{"compound": "otherwise H-saturated Si(001)(2×1)", "system": "reaction SiH3Cl(g) → SiH2Cl* + H* (dissociative adsorption) at neighbouring atoms of two dimers in one row (bare Si and bare Si), 2.36 nm² supercell", "method": "r2SCAN+rVV10", "new Si-Si bond length in the product [angstrom]": 2.33, "H–Si distance for the bond formed in the reaction, in the product [angstrom]": 1.49}